Simulation summary

Within PBEsol ΔSCF on r2SCAN+rVV10 geometries, a Sn atom (in a molecule with no bond to the surface; bonded to 4 N) of intact adsorbed Sn(NMe2)4 on β-Si3N4(0001) with 6.0 NH2 and 6.0 NH per nm² (coverage 0.67 per nm²) (remark: its lab check passed, but had no case like this; its calibration, in a metal, may not carry over) is found to have a binding energy Eb of the tin 3d5/2 level with respect to the vacuum level of the surface without adsorbates (calibrated to one measured line) of 490.91 eV. A Sn atom (bonded to 4 N, and to O of the surface) of intact adsorbed Sn(NMe2)4 on dried amorphous SiO2, with strained, exposed Si and 1.4 free OH per nm² (coverage 0.69 per nm²) was studied in r2SCAN ΔSCF on r2SCAN+rVV10 geometries (remark: its lab check passed, but had no case like this; one small patch, and a learned potential made the glass; the surface is metastable, as it has a lower form; its calibration, in a metal, may not carry over), where its binding energy Eb of the tin 3d5/2 level with respect to the vacuum level of the surface without adsorbates (calibrated to one measured line) equals 492.85 eV. Within HSE06 ΔSCF on r2SCAN+rVV10 geometries, a Sn atom (bonded to 4 N) of intact adsorbed Sn(NMe2)4 on fluorinated monoclinic HfO2(-111) surface (18.3 F/nm²) (coverage 0.76 per nm²) (remark: its lab check passed, but had no case like this; the surface is metastable, as it has a lower form; its calibration, in a metal, may not carry over; a bond of the surface opens) is found to have a binding energy Eb of the tin 3d5/2 level with respect to the vacuum level of the surface without adsorbates (calibrated to one measured line) of 494.33 eV. A Sn atom (bonded to 4 N, and to 2 O of the surface) of intact adsorbed Sn(NMe2)4 on clean m-ZrO2(-111) (coverage 0.75 per nm²) was studied in HSE06 ΔSCF on r2SCAN+rVV10 geometries (remark: its lab check passed, but had no case like this; its calibration, in a metal, may not carry over), where its binding energy Eb of the tin 3d5/2 level with respect to the vacuum level of the surface without adsorbates (calibrated to one measured line) equals 491.02 eV. Within r2SCAN ΔSCF on r2SCAN+rVV10 geometries, a surface Sn atom (bonded to 5 O, and to O of the adsorbate; 1.5 Å below the adsorbate-free surface's top heavy atom; one of 2 alike) beside reacted hexafluoroacetylacetone (enol) (split into C5HF6O2 (on Sn) and H (on O)) on bare (110)-oriented surface of rutile-structured SnO2 (coverage 0.78 per nm²) (remark: its lab check passed, but had no case like this; its calibration, in a metal, may not carry over; other products may be lower) is found to have a binding energy Eb of the tin 3d5/2 level with respect to the vacuum level of the surface without adsorbates (calibrated to one measured line) of 493.28 eV.